Simulation summary

* MgPt2In [I4/mmm], -1.5% biaxial strain in the (001) plane: PBEsol lowest zone-center optical phonon frequency (negative if imaginary) 86.09 cm^-1